DFT results

Within DD-RSH-CAM, a substitutional Cl impurity at the O site in barium gallium oxide Ba4Ga2O7 [P21/c] (site 4e at 0.01 0.66 0.18) is found to have a (+/-) thermodynamic transition level above the valence band edge of 5.24 eV and a (+/-) thermodynamic transition level below the conduction band edge of 1.33 eV. Within r2SCAN meta-GGA, a Si–Mg defect pair (Si_Al–Mg_Al) in alpha-aluminum(III) oxide [R-3c] is found to have a (+/0) thermodynamic transition level above the valence band edge of -0.15 eV and a (0/2-) thermodynamic transition level above the valence band edge of 6.59 eV. Within HSE06 hybrid DFT, a substitutional I impurity at the Te site in gold aluminum telluride AuAlTe2 [P42/m] is found to have a (+/-) thermodynamic transition level above the valence band edge of 1.51 eV and a (+/-) thermodynamic transition level below the conduction band edge of 0.91 eV. Cr on Sb's site in stibnite Sb2S3 [Pnma] (site 4c at 0.35 0.25 0.96) was studied in HSE06 hybrid DFT, where its (0/-) thermodynamic transition level above the valence band edge equals 1.09 eV and its (0/-) thermodynamic transition level below the conduction band edge equals 0.74 eV. An O vacancy in lanthanum yttrium oxide LaY7O12 [C2/c] (site 8f at 0.13 0.36 0.03) was studied in HSE06 hybrid DFT, where its (-/2-) thermodynamic transition level above the valence band edge equals 5.43 eV and its (-/2-) thermodynamic transition level below the conduction band edge equals 0.14 eV. Within HSE06 hybrid DFT, the Se self-interstitial in S4SeZn5 [I-4m2] is found to have a (2+/+) thermodynamic transition level above the valence band edge of 0.52 eV, a (2+/+) thermodynamic transition level below the conduction band edge of 2.53 eV, a (+/0) thermodynamic transition level above the valence band edge of 0.75 eV and a (+/0) thermodynamic transition level below the conduction band edge of 2.29 eV. A Si vacancy in α-trisilicon tetranitride [P31c] (site 6c at 0.08 0.51 0) was studied in r2SCAN with HSE06 band edges (remark: further charges may be stable), where its (-/2-) thermodynamic transition level above the valence band edge equals 2.25 eV, its (-/2-) thermodynamic transition level below the conduction band edge equals 3.88 eV, its (2-/3-) thermodynamic transition level above the valence band edge equals 3.56 eV, its (2-/3-) thermodynamic transition level below the conduction band edge equals 2.57 eV, its (3-/4-) thermodynamic transition level above the valence band edge equals 4.07 eV and its (3-/4-) thermodynamic transition level below the conduction band edge equals 2.07 eV. Within HSE06 hybrid DFT, a Na-on-Sb antisite defect in monoclinic sodium metathioantimonite [C2/c] (remark: further charges may be stable) is found to have a (0/2-) thermodynamic transition level above the valence band edge of 0.25 eV and a (0/2-) thermodynamic transition level below the conduction band edge of 1.32 eV. A substitutional Li impurity at the Zn site in cadmium zinc selenide CdZn4Se5 [R3m] (site 3a at 0 0 0.4) was studied in HSE06 hybrid DFT, where its (0/-) thermodynamic transition level above the valence band edge equals 0.12 eV and its (0/-) thermodynamic transition level below the conduction band edge equals 1.79 eV. As on S's site in LaS2 [Pnma] (site 4c at 0.39 0.25 0.14) was studied in HSE06 hybrid DFT, where its (+/-) thermodynamic transition level above the valence band edge equals 0.45 eV and its (+/-) thermodynamic transition level below the conduction band edge equals 0.85 eV. Within HSE06 hybrid DFT, the Cu self-interstitial in magnesium copper arsenide MgCuAs [P4/nmm] is found to have a (+/0) thermodynamic transition level above the valence band edge of 0.22 eV and a (+/0) thermodynamic transition level below the conduction band edge of 0.01 eV. A substitutional C impurity at the P site in AlPSeZn [R3m] was studied in HSE06 hybrid DFT, where its (0/-) thermodynamic transition level above the valence band edge equals 0.09 eV and its (0/-) thermodynamic transition level below the conduction band edge equals 2.82 eV. A substitutional Sc impurity at the Mg site in lithium magnesium osmium hydride LiMg4Os2H13 [P63/mmc] (site 4f at 1/3 2/3 0.55) was studied in HSE06 hybrid DFT (remark: further charges may be stable), where its (+/0) thermodynamic transition level above the valence band edge equals 3.88 eV, its (+/0) thermodynamic transition level below the conduction band edge equals 0.71 eV, its (0/-) thermodynamic transition level above the valence band edge equals 4.41 eV and its (0/-) thermodynamic transition level below the conduction band edge equals 0.18 eV. A substitutional N impurity at the Se site in copper gallium aluminum selenide Cu2GaAlSe4 [I-42m] was studied in r2SCAN with HSE06 band edges (remark: further charges may be stable), where its (0/-) thermodynamic transition level above the valence band edge equals 0.38 eV and its (0/-) thermodynamic transition level below the conduction band edge equals 0.98 eV. Within r2SCAN with HSE06 band edges, a substitutional Zr impurity at the Pr site in NaO8PrSe2 [P-1] (remark: 4f levels left out) is found to have a (+/-) thermodynamic transition level above the valence band edge of 3.32 eV and a (+/-) thermodynamic transition level below the conduction band edge of 2.46 eV. B on C's site in Cs2PtC2 [P-3m1] was studied in r2SCAN with HSE06 band edges (remark: further charges may be stable), where its (0/-) thermodynamic transition level above the valence band edge equals 1.01 eV and its (0/-) thermodynamic transition level below the conduction band edge equals 0.92 eV.